{"compound": "K2Se3", "space_group": "Cmc21", "system": "-3% biaxial strain in the (010) plane", "method": "CHGNet 0.3.0 (machine-learned potential)", "remark": "doubtful: it relaxed to a cell whose proportions differ from the given one's by over 8%", "energy relative to the unstrained cell [meV/atom]": 1.256, "mean in-plane stress, positive in tension [GPa]": -0.199}